Calculated properties

Cu2Si3 (P-3m1) by GGA-PBEsol → density of states within about 0.2 eV of the Fermi level 0.382 states/eV per atom
zinc tin arsenide (Pmm2) by r2SCAN0 (remark: doubtful: it includes the strain energy of another functional's geometry) → energy relative to the I-42d order 0.227 meV/atom
Mg3Cd3SSe5 (P3m1) by GGA-PBEsol → theoretical smallest direct gap 1.052 eV
Cu3AgIn5 (I-4m2) by r²SCAN → volume 20.2 Å³/atom
pyrite-type GeN2, -3% strain applied along the [111] axis by r2SCANh → theoretical band gap 3.98 eV
Nb2WSiGe5 (C2) by GGA-PBEsol → elastic Debye temperature 492.1 K
ordered Cd0.25Zn0.75Se (P-4m2) by PET-OMat-S (machine-learned potential) → volume 25.1 Å³/atom
Ga3AlBN5 (R3m) by HSE06 → theoretical band gap 3.85 eV
Ca5Pb4Al (P4/mmm) by r²SCAN → density of states within about 0.2 eV of the Fermi level 0.365 states/eV per atom
tin monoxide (P63mc), lattice fixed to that of PbO by r2SCAN+rVV10 → elastic constant C11 33.12 GPa, elastic constant C12 45.03 GPa, elastic constant C13 2.24 GPa, elastic constant C33 16.04 GPa, elastic constant C44 12.70 GPa
Pt3TiTeSe7 (Cm) by LDA → density of states within about 0.4 eV of the Fermi level 0.270 states/eV per atom
WMo3Se8 (P-6m2), -1% biaxial strain in the (0001) plane by r2SCAN+D3(BJ) → hole mass (harmonic mean over directions) 1.014 m_e
LiCu2TaSeS3 (Imm2) by MACE-MPA-0 (machine-learned potential) → transverse speed of sound in a polycrystal 1.790 km/s, elastic Debye temperature 204.3 K
ordered Ge0.125Si0.875 (Cm), +0.8% (010) biaxial strain by HSE06@PBE → theoretical band gap 1.05 eV
ordered Ge1.25Si1.75C (Pm), uniaxial [001] strain of +2%, laterally clamped by r²SCAN → mean distance to the nearest neighbour 2.088 Å, shortest distance from Ge to its first shell of neighbours 2.019 Å, longest distance from Ge to its first shell of neighbours 2.414 Å
Ni2Ti3O8 (C2/m) by SevenNet-l3i5 (machine-learned potential) → shear modulus (Hill average) 58.38 GPa, Young's modulus (Hill average) 151.4 GPa, Poisson's ratio (Hill average) 0.296, longitudinal speed of sound in a polycrystal 6.665 km/s, transverse speed of sound in a polycrystal 3.584 km/s, elastic Debye temperature 536.8 K